Simulation summary

At the HSE06 hybrid DFT level, rhombohedral BrCoTe (R3m, no. 160) shows an electron effective mass of 0.65 m₀. At the r2SCAN meta-GGA level, tetragonal BrCs₂N₃ (P4/mbm, no. 127) shows an electron effective mass of 0.71 m₀. According to mBEEF, Cd2HgSe2Te (Imm2) has an electron effective mass of 0.04 m₀. According to DFT (PBEsol), monoclinic Ag₃AlO₆Sc₂ (C2/m, no. 12) has an electron effective mass of 0.55 m₀. According to r2SCAN+D3(BJ), monoclinic ordered AuAl₀.₅Ga₀.₅GeSe₄ (C2, no. 5) has an electron effective mass of 0.15 m₀. According to r2SCAN+D3(BJ), trigonal AsGaSiTe (P3m1, no. 156) (remark: doubtful) has an electron effective mass of 0.11 m₀. According to DFT (PBEsol), monoclinic Br₂InRb (C2/c, no. 15) has an electron effective mass of 0.57 m₀. According to MS1, a two-dimensional crystal of orthorhombic ordered W₀.₅Mo₀.₅Te₂ (Cmm2, no. 35) (3-layer slab) (remark: doubtful) has an electron effective mass of 0.38 m₀. At the HISS+SOC level, monoclinic ordered Cs₀.₅Rb₀.₅Ag₃S₂ (C2/m, no. 12) shows an electron effective mass of 0.48 m₀. According to GAM, orthorhombic NbO₈Sc₂V (Amm2, no. 38) has an electron effective mass of 1.55 m₀. At the HSE06 hybrid DFT level, MgAg2TiS4 (I-4) (remark: doubtful) shows an electron effective mass of 1.11 m₀. At the BEEF-vdW level, tetragonal Na₂RbSe₄Ta (I4̄2m, no. 121) shows an electron effective mass of 0.98 m₀. According to TASK, orthorhombic ordered In₀.₂Al₀.₈P₀.₄As₀.₆ (Imm2, no. 44) has an electron effective mass of 0.39 m₀. According to r2SCAN+D3(BJ), a two-dimensional crystal of monoclinic Pt₂S₁₀Sn₃ (C2/m, no. 12) (2-layer slab) has an electron effective mass of 0.90 m₀. At the r2SCAN+D3(BJ)+SOC level, orthorhombic ordered BiSbS₁.₅Se₁.₅ (Pmc2₁, no. 26) shows an electron effective mass of 0.46 m₀. At the TASK level, cubic HfO₈Sr₆ (Fm3̄m, no. 225) shows an electron effective mass of 0.67 m₀. At the DFT-LDA level, monoclinic GeS₂Se₄Sn₂ (C2/m, no. 12) shows an electron effective mass of 0.35 m₀. At the HSE06 hybrid DFT level, orthorhombic CaHNSr (Imma, no. 74) shows an electron effective mass of 0.63 m₀. According to optB88-vdW, orthorhombic Cs₂H₂Pd (Pnnm, no. 58) has an electron effective mass of 0.48 m₀. According to DFT-LDA, tetragonal Ag₂AsNaO₄ (I4̄2m, no. 121) has an electron effective mass of 0.26 m₀. According to r2SCAN+D3(BJ)-ATM, KRuO3 (P21/c) (remark: doubtful) has an electron effective mass of 4.60 m₀. According to DFT (PBEsol), cubic Al₃N₄Y (Pm3̄m, no. 221) has an electron effective mass of 0.33 m₀. At the DFT (PBEsol) level, cubic strontium fluorotitanate (SrTiF₆) (Fm3̄m, no. 225) (remark: doubtful) shows an electron effective mass of 4.87 m₀. According to PBEsol+D3, orthorhombic ordered Ba₀.₅Sr₁.₅SnO₄ (Amm2, no. 38) has an electron effective mass of 0.35 m₀. According to SOGGA, monoclinic ordered FrBr₀.₂Cl₀.₂I₀.₆ (Cm, no. 8) has an electron effective mass of 0.31 m₀. At the HSE06 hybrid DFT level, BaTlAs (P3m1) shows an electron effective mass of 0.30 m₀. According to r2SCAN meta-GGA, triclinic OsTe₄W₂ (P1̄, no. 2) has an electron effective mass of 0.71 m₀. At the MS0 level, rhombohedral lutetium oxide bromide (LuOBr) (R3̄m, no. 166) shows an electron effective mass of 1.33 m₀. At the r2SCAN+D3(BJ) level, a two-dimensional crystal of monoclinic BiBr₆Rh (C2, no. 5) (3-layer slab) shows an electron effective mass of 3.89 m₀. According to HSE03, tetragonal calcium molybdenum oxide (CaMoO₄) (P4/nbm, no. 125) has an electron effective mass of 1.50 m₀. At the r2SCAN meta-GGA level, orthorhombic BaCu₂HfSe₄ (I222, no. 23) shows an electron effective mass of 0.55 m₀. According to r2SCAN meta-GGA, orthorhombic ordered Sc₀.₅In₀.₅N (Pmc2₁, no. 26) has an electron effective mass of 0.35 m₀.